At the a mean-field microkinetic model on rev-vdW-DF2 (worse than guessing on published processes) level, thermal-mode ALD Mo on Mo(111) (precursor: MoOCl4, co-reactant: CH3OH) (doses: 10 Pa for 2 s then 100 Pa for 10 s, with 5 s purges) (remark: this model missed its lab check; saturation is unsure, as dense layers rebuild the surface; etching; that may be false, as this functional puts deposition too far uphill) shows a net Mo atom uptake per ALD cycle at 400 °C of -4.2 atoms/nm².